DFT results

Within HSE06, TiAl2 in Cmmm is found to have a near-Fermi-level density of states (DOS, window half-width ≈ 0.4 eV) of 0.323 states/eV per atom.

Within PBEsol, the (101) surface plane of CaLaCo4As4 in P4/mmm (7.4 Å thick layer) is found to have an E_surf of 1.2 J m⁻².

Cr6IrRh in Pm-3 was studied in PBEsol, where its near-Fermi-level density of states (DOS, window half-width ≈ 0.4 eV) equals 1.390 states/eV per atom and its formation energy referenced to the Pm-3n phases of Cr3Ir and Cr3Rh equals -0.722 meV atom⁻¹.

Within revTPSS, a Ti-on-Zr substitution (site 1 of 2) in ordered Hf0.2Zr0.8N in I4/mmm (25% Ti doping) is found to have a near-Fermi-level density of states (DOS, window half-width ≈ 0.4 eV) of 0.362 states/eV per atom.

Within r2SCAN-L, a neutral Zr vacancy defect (next to 1 C and 2 O) in Zr4CO in P2/m (24 atoms/cell) is found to have a near-Fermi-level density of states (DOS, window half-width ≈ 0.4 eV) of 0.747 states/eV per atom.

The (001) surface plane of AgS2 in Pa-3 (9.2 Å thick layer) was studied in vdW-DF-cx, where its electron work function equals 5.1 eV.

Within optB88-vdW, the (100) surface plane of Ta3Si in I-4 (10.2 Å thick layer) is found to have an electron work function of 4.4 eV.

Within MN15, Cd substituting for Hg in CuHgF5 in P-1 (1 in 4) (remark: doubtful) is found to have a calculated largest gap near EF of 3.551 eV.

Within LAK, Sr4RhAu in P4/mmm is found to have a near-Fermi-level density of states (DOS, window half-width ≈ 0.4 eV) of 0.370 states/eV per atom.

The (10-10) surface plane of BaPd2Ga in P63/mmc (11.4 Å thick layer) was studied in HSE06 (remark: doubtful: it includes the strain energy of another functional's geometry), where its E_surf equals 1.0 J m⁻².

Within PBEsol, ordered Ta1.5Nb2.5Si3 in Amm2 is found to have a volume per atom of 16 Å^3/atom.

A slab model of the (0001) surface of Fe2Co2Ge (thickness: approx. 12 Å, indexing: ordered cell, substitution: Mn for outermost Fe) was studied in GAM, where its magnetic moment per atom equals 1.8 μB per atom.

The (10-11) surface of Ce2N2Se in P-3m1 (12.1 Å film) was studied in HSE06, where its E_surf equals 1.2 J m⁻².

Within rVV10, Ag2TcI6 in R-3 is found to have a near-Fermi-level density of states (DOS, window half-width ≈ 0.2 eV) of 1.031 states/eV per atom, a VRH shear modulus G of 10.74 GPa, a Hill Young's modulus EH of 28.41 GPa, an elastic stiffness c11 of 49.31 GPa, an elastic stiffness c12 of 25.76 GPa and an elastic stiffness c13 of 16.16 GPa.

Al substituting for Mn in MnTe2 in Cmcm (1 in 8) was studied in HSE06, where its near-Fermi-level density of states (DOS, window half-width ≈ 0.4 eV) equals 0.269 states/eV per atom, its spin polarization near EF equals 8.89 %, its total magnetization of the cell equals 2.942 μB and its maximum atom-resolved spin moment equals 4.152 μB.

Cs2NbSeCl5 in I4mm was studied in HSE12, where its calculated smallest direct gap equals 3.180 eV and its directionally averaged hole effective mass (harmonic mean) equals 1.636 m₀.

Ca2GeTe3 in Immm was studied in HSE06, where its VRH shear modulus G equals 27.52 GPa, its Hill Young's modulus EH equals 68.01 GPa, its Poisson's ratio (Voigt–Reuss–Hill average) equals 0.235, its aggregate compressional wave velocity VP equals 4.059 km/s, its isotropic aggregate VS equals 2.387 km/s and its Debye temperature from elastic constants equals 251.6 K.

Within SOGGA, a (100) film of YbCu2Si2 (about 8 Å thick, with Pt for the outermost Cu) is found to have a near-Fermi-level density of states (DOS, window half-width ≈ 0.2 eV) of 0.562 states/eV per atom.

Within optB86b-vdW, a neutral Cu-on-Ru antisite in RuCuAl4 in P4/mmm (24-atom cell) is found to have a near-Fermi-level density of states (DOS, window half-width ≈ 0.4 eV) of 0.429 states/eV per atom.

Within HSE06, Pd7B3 in P63mc is found to have a near-Fermi-level density of states (DOS, window half-width ≈ 0.4 eV) of 0.260 states/eV per atom.

A Sn-on-As substitution in BaZrAs2O8 in C2/m (site fraction 1/8) was studied in HSE06, where its calculated largest gap near EF equals 2.876 eV, its calculated electronic gap between occupied and empty levels equals 2.701 eV, its total magnetization of the cell equals 1 μB and its maximum atom-resolved spin moment equals 0.841 μB.

The (010) surface of SrCuCo2F8 in Cmmm (10.8 Å film) was studied in PBEsol+U, where its magnetic moment per atom equals 0.6 μB per atom.

A neutral O interstitial in TaCo2B4 in Immm (35 atoms/cell) was studied in PBEsol, where its near-Fermi-level density of states (DOS, window half-width ≈ 0.4 eV) equals 0.387 states/eV per atom.

The (110) surface plane of Y5PdAl4 in P4/mmm (10.0 Å thick layer) was studied in HSE06 (remark: doubtful: it includes the strain energy of another functional's geometry), where its E_surf equals 1.2 J m⁻².